MgPt6Ga8 in R-3; DFT-r2SCAN; wavelength (dip in reflectance) 660 nm; reflectance (dip in reflectance) 42 %
monoclinic Al2 Cr1 In1 S6 in C2/c; r2SCAN shifted to the HSE06 gap; refractive index at long wavelengths 2.50; electronic permittivity 6.27; refractive index at 589 nm 2.72; birefringence at long wavelengths 0.053; birefringence at 589 nm 0.053; onset of direct absorption at 1 per μm 2.33 eV
Y2Pt2Ga in C2/c; DFT-r2SCAN; width of hyperbolic range 0.00 eV; mean interband ε2 from 800 to 2500 nm 39
monoclinic K2 Pt1 S15 in Cc; r2SCAN+rVV10; electron mass (at 12° from a) 2.0 m_e; electron mass (at 12° from the normal to the ab plane) 3.7 m_e; electron mass (along b) 3.9 m_e